glassy InGaZnO4, O atom (bonded to 2 In and 1 Ga; 3.55 Å from the defect) at an O vacancy holding one H (charge -1; as H on metal; the missing O was bonded to 2 In and 2 Zn; nearest metals In at 2.0 Å, Zn at 2.0 Å, In at 2.5 Å, Zn at 2.8 Å and Ga at 3.6 Å)
functional: LAK on r2SCAN geometries
remark: such values missed their lab check; a learned potential made the glass; it may ionize in a larger cell; metals trap two of the electrons, and in HSE06 such forms are almost never as stable as charge +1
quadrupole coupling C_Q of ¹⁷O: 3.80 MHz